Simulation summary

NiCoGeSi (010) [Pmc2_1], 17.3 Å film
functional: DFT (PBEsol)
WF: 4.45 eV

K2PtCl6-type WRb2Cl6 (111), 5.7 Å film
functional: r2SCAN+rVV10
remark: doubtful: it includes the strain energy of another functional's geometry
surface energy: 0.18 J m⁻²

Al7CuLa2 [P4mm]
functional: r2SCAN meta-GGA
DOS within ~0.4 eV of E_F: 0.345 states/eV per atom

ZnSiO3 [Cm], neutral Si-on-Zn antisite (site 2 of 2), 30-atom cell, from the pure elements
functional: DFT (PBEsol)
defect formation energy: -1.26 eV